PBEsol ΔSCF on r2SCAN+rVV10 geometries predicts that a C atom (bonded to 3 H and Al; C-Al 1.94 Å) of intact adsorbed AlMe2Cl on α-cristobalite SiO$_2$(101) surface with 4.9 single silanol groups per nm² (coverage = 0.61/nm2) (remark: not checked against measurements) has a ΔE$_B$(C 1s) relative to gaseous Me2AlCl (reference C bound to 3 H and Al) of -1.14 eV.
rev-vdW-DF2//r2SCAN+rVV10 predicts that the etch reaction YF3(s) + 3 C2H6(g) → Y(C2H5)3(g) + 3 HF(g) of bulk YF3 (Pnma) (remark: only r2SCAN+rVV10 has a lab check's verdict) has an energy of the overall reaction per atom removed of 12.16 eV.
DFT-r2SCAN predicts that nitrogen substituting for oxygen in ZnInGaO$_4$ (R3m, no. 160) (ordered structure, O site coordinated by 3 Ga and 1 Zn, neutral charge state, 1 unpaired electron) has an on-site force constant of N along the softest direction of 8.3 eV/Å², a N self-force constant in the principal direction of intermediate stiffness of 20.3 eV/Å² and an on-site force constant of N along the stiffest direction of 20.3 eV/Å².
DFT-HSE06 predicts that Si on N's site next to interstitial H in beta-Si3N4 (P63/m) (charge -1, spin 1/2, on the N site with 3 Si at a mean 1.74 Å, about C1 symmetry, nucleus: H with 1 Si at 1.57 Å, part of the defect, 1.57 Å from the atom with the most spin) (remark: this charge is never the stable one) has a ¹H A-tensor principal component of least magnitude of 343 MHz, a middle principal ¹H HFC value by magnitude of 345 MHz and a largest-magnitude principal value of the ¹H hyperfine tensor of 348 MHz.
r2SCAN+rVV10 gives the reaction Hf* + 4 F* + H2(g) → Hf vacancy + HfHF3(g) + HF(g) at a top Hf atom (originally bonded to already come out onto the surface, 6.3 Å from its site, and has 6 F) on F-covered monoclinic HfO$_2$($\bar{1}$11), 18.3 F atoms/nm² (restructured surface, 1.31 nm² supercell) (remark: this method missed its lab check on which materials etch; the surface has many rebuilt forms, and lower ones may exist; the surface is metastable, as it has a lower form) an energy of the overall reaction per atom removed of 5.01 eV.
PBE0-D3(BJ)//ωB97X-D3(BJ) gives the gas-phase dissociative ionization e⁻ + ZnMe(NMe2) → Zn(NMe2)⁺ + CH3 + 2 e⁻ (remark: not checked against measurements) an E$_{th}$ (thermochemical, 0 K) of 10.28 eV.
r2SCAN+rVV10//rev-vdW-DF2 gives the reaction HMe-amd* → Me-amd* + H* on Ni(111) (HMe-amd: N,N'-dimethylacetamidine, Me-amd: N,N'-dimethylacetamidinate) (remark: not checked against measurements) a ΔE of reaction with adsorbates at infinite separation of -0.46 eV.
PBEsol (partly with r2SCAN force constants) + T-matrix and Boltzmann transport predicts that oxygen substituting for carbon in 4H-SiC (P6$_3$mc, no. 186) (4H polytype, off-center O on the hexagonal C site, neutral charge state, defect concentration 1×10²⁰ cm⁻³) (remark: the same calculation in r2SCAN missed its lab check; from a small supercell, whose images affect the defect strongly) has an average rate of phonon scattering by defects at 2 THz of 1.1 ns⁻¹, an average rate of phonon scattering by defects at 3 THz of 8.4 ns⁻¹, an average rate of phonon scattering by defects at 4 THz of 74 ns⁻¹, an average rate of phonon scattering by defects at 6 THz of 190 ns⁻¹, an average rate of phonon scattering by defects at 8 THz of 100 ns⁻¹ and an average rate of phonon scattering by defects at 12 THz of 100 ns⁻¹.